We ran RPBE//r2SCAN+rVV10 on the removal of one surface atom as SiHCl2(g) on HCl-covered Si(110):H (one H atop each top-layer Si atom, 4.8 adsorbed HCl per nm²) (1.25 nm² surface cell) (remark: not checked against measurements; a rebuilt layer, which a real surface needn't reach; an upper bound) and found that its energy required for removal at the least strongly held site found, any ligands being taken from the surface is 1.78 eV.

We ran RPBE//r2SCAN+rVV10 on the removal of one surface atom as TiBr4(g) on Br-covered TiN(100) at a coverage of 11.2 Br atoms/nm², starting from the clean surface (0.71 nm² surface cell) (remark: not checked against measurements; a rebuilt layer, which a real surface needn't reach; an upper bound) and found that its energy required for removal at the least strongly held site found, any ligands being taken from the surface is -1.21 eV.

We ran rev-vdW-DF2//r2SCAN+rVV10 on the removal of one surface atom as Cu(g) on S adsorbed on clean Cu(111), coverage 13.7 nm⁻² (0.66 nm² surface cell) (remark: not checked against measurements; a rebuilt layer, which a real surface needn't reach; an upper bound) and found that its energy required for removal at the least strongly held site found, any ligands being taken from the surface is 3.75 eV.

When the removal of one surface atom as GeF4(g) on originally adsorbate-free Ge(100) with buckled dimer rows in p(2×2) order, with 15.6 F nm⁻² added by adsorption (1.28 nm² surface cell) is calculated with RPBE//r2SCAN+rVV10 (remark: not checked against measurements; a rebuilt layer, which a real surface needn't reach; an upper bound), the energy required for removal at the least strongly held site found, any ligands being taken from the surface is 0.01 eV.

When the removal of one surface atom as GeBr(g) on 2×1-reconstructed Si₀.₅Ge₀.₅(100) surface, one H per dimer atom, after 4.9 H per square nanometre are replaced by Br (1.23 nm² surface cell) is calculated with r2SCAN+rVV10 (remark: not checked against measurements; an upper bound; one random arrangement of the alloy), the energy required for removal at the least strongly held site found, any ligands being taken from the surface is 5.11 eV.

We ran RPBE//r2SCAN+rVV10 on the removal of one surface atom as ZnCl2(g) on initially bare wurtzite ZnO(10-10), after replacing 4.5 O per nm² by 2 Cl each (1.34 nm² cell) (remark: not checked against measurements; a rebuilt layer, which a real surface needn't reach; an upper bound) and found that its energy required for removal at the least strongly held site found, any ligands being taken from the surface is 0.94 eV.

We ran r2SCAN+rVV10 on the removal of one surface atom as AlO(g) on O adsorbed on clean Al(111), coverage 1.2 nm⁻² (0.83 nm² surface cell) (remark: not checked against measurements; an upper bound) and found that its energy required for removal at the least strongly held site found, any ligands being taken from the surface is 6.30 eV.

We ran HSE06//r2SCAN+rVV10 on the removal of one surface atom as H2O(g) on fluorinated α-Al2O3(0001), with 15.3 bridging F per nm², after adsorbing 5.8 HF per nm² (1.37 nm² cell) (remark: not checked against measurements; a rebuilt layer, which a real surface needn't reach; an upper bound) and found that its energy required for removal at the least strongly held site found, any ligands being taken from the surface is 1.39 eV.

When the removal of one surface atom as SiF4(g) on α-quartz SiO₂(0001) surface bearing 9.7 geminal silanols per nm², with 3.5 OH per nm² then replaced by F (1.44 nm² surface cell) is calculated with rev-vdW-DF2//r2SCAN+rVV10 (remark: not checked against measurements; an upper bound), the energy required for removal at the least strongly held site found, any ligands being taken from the surface is 7.58 eV.

We ran RPBE//r2SCAN+rVV10 on the removal of one surface atom as Pt(g) on Cl adsorbed on clean Pt(111), coverage 3.7 nm⁻² (0.80 nm² surface cell) (remark: not checked against measurements; an upper bound) and found that its energy required for removal at the least strongly held site found, any ligands being taken from the surface is 5.21 eV.

We ran r2SCAN+rVV10 on the removal of one surface atom as Ru(g) on F-covered RuAl(110) at a coverage of 23.9 F atoms/nm², starting from the clean surface (1.00 nm² surface cell) (remark: not checked against measurements; a rebuilt layer, which a real surface needn't reach; an upper bound; r2SCAN+rVV10's magnetism here may be an artefact) and found that its energy required for removal at the least strongly held site found, any ligands being taken from the surface is 6.32 eV.

We ran r2SCAN+rVV10 on the removal of one surface atom as Ru(g) on Cl adsorbed on clean Ru(0001), coverage 7.9 nm⁻² (0.76 nm² surface cell) (remark: not checked against measurements; an upper bound) and found that its energy required for removal at the least strongly held site found, any ligands being taken from the surface is 7.79 eV.

When the removal of one surface atom as PCl3(g) on Cl-covered InP(110) at a coverage of 16.3 Cl atoms/nm², starting from the clean surface (1.47 nm² surface cell) is calculated with rev-vdW-DF2//r2SCAN+rVV10 (remark: not checked against measurements; a rebuilt layer, which a real surface needn't reach; an upper bound), the energy required for removal at the least strongly held site found, any ligands being taken from the surface is 0.68 eV.

We ran RPBE//r2SCAN+rVV10 on the removal of one surface atom as CH4(g) on H-adsorbed diamond(100) (θ = 23.7 H/nm², clean starting surface: 2×1, symmetric dimers) (1.01 nm² surface cell) (remark: not checked against measurements; a rebuilt layer, which a real surface needn't reach; an upper bound; r2SCAN+rVV10's magnetism here may be an artefact) and found that its energy required for removal at the least strongly held site found, any ligands being taken from the surface is 2.24 eV.

When the removal of one surface atom as SiCl4(g) on originally adsorbate-free β-Si₃N₄(101̄0) with 2.3 × 10¹⁴ N atoms/cm² each replaced by 3 Cl (1.32 nm² surface cell) is calculated with HSE06//r2SCAN+rVV10 (remark: not checked against measurements; a rebuilt layer, which a real surface needn't reach; an upper bound), the energy required for removal at the least strongly held site found, any ligands being taken from the surface is 7.11 eV.

When the removal of one surface atom as TiBr4(g) on initially bare rutile TiO2(110), after replacing 3.5 O per nm² by 2 Br each (1.15 nm² cell) is calculated with rev-vdW-DF2//r2SCAN+rVV10 (remark: not checked against measurements; an upper bound; sensitive to the slab's thickness), the energy required for removal at the least strongly held site found, any ligands being taken from the surface is 2.09 eV.